| formula | system | functional | remark | log10 of the desorption rate constant of the gaseous product in s⁻¹ at 250 °C | decadic logarithm of the reaction probability per incident molecule at 250 °C |
|---|---|---|---|---|---|
| CH3-terminated a-SiO2 (a proxy for SiOCH, with Si-CH3 and OH coverages of 2.8 and 1.4 nm⁻², respectively) holding the species formed in O-H* + MoO2Br2 → O-MoO2Br* + HBr | reaction MoO2Br* + H2 → MoHO2* + HBr, 1.45 nm² periodic slab, gas held at 10 Pa | transition-state theory on r²SCAN+rVV10 | not checked against measurements; one patch of a glass that a learned potential made; the slab may have a lower form | 12.2 | -16.6 |